* a-InGaZnO (In:Ga:Zn = 1:1:2), Zn atom (bonded to 4 O; to 5 O without the defect; 2.53 Å from the defect) at an O vacancy (charge +2; the missing O was bonded to 1 In, 1 Ga and 2 Zn; nearest metals Zn at 1.8 Å, In at 2.3 Å, Zn at 2.5 Å, Zn at 3.0 Å and Ga at 3.1 Å): DFT (r2SCAN) (remark: not checked against measurements; a learned potential made the glass; includes a lasting rearrangement of the glass; without the cell's charged background, about 0.2 eV higher per unit of positive charge; with the core hole its sign may differ) initial-state Zn 1s core-level shift (CLS) from the mean Zn binding energy in the defect-free film -0.04 eV, initial-state Zn 1s core-level binding energy shift relative to the same atom in the defect-free structure 0.13 eV
* AuCu3-type LaPb<sub>3</sub>, r2SCAN structure: r2SCAN + SOC + Boltzmann transport with a constant mean free path (remark: not checked against measurements) transverse orbital magnetoresistance Δρ/ρ at Bλ = 100 T nm (averaged over three axes) 1.4 %, transverse orbital magnetoresistance Δρ/ρ at Bλ = 1000 T nm (averaged over three axes) 31 %, longitudinal orbital magnetoresistance Δρ/ρ at Bℓ = 100 T nm, averaged over three axes 1.2 %, longitudinal orbital magnetoresistance Δρ/ρ at Bℓ = 1000 T nm, averaged over three axes 25 %
* clean molybdenum (110) surface, reaction Mo(CO)6 → Mo(CO)5* + CO* at a full inhibitor layer of butanoic acid (bound by nPrCOOH → C4H7O* + O* + ½ H2; 3.9 per nm²), 1.54 nm² cell: r2SCAN+rVV10 (remark: not checked against measurements; an unconfirmed saddle; the inhibitors move aside, over an unknown barrier) apparent barrier (transition state vs. separated reactants) 1.46 eV, E<sub>TS</sub> − E<sub>IS</sub>, with the adsorbed state as initial state (IS) 1.95 eV, inhibitor-induced shift in transition-state energy (inhibited minus uninhibited surface, each at its best site) 6.77 eV
* AlN(10-10), with one F on each top Al and one H on each top N, after adsorbing 1.1 HF per nm², reaction HF(g) → HF(surface, split or whole), 0.93 nm² cell: RPBE//r2SCAN+rVV10 (remark: not checked against measurements) mean ΔE<sub>rxn</sub> from zero up to this coverage -0.15 eV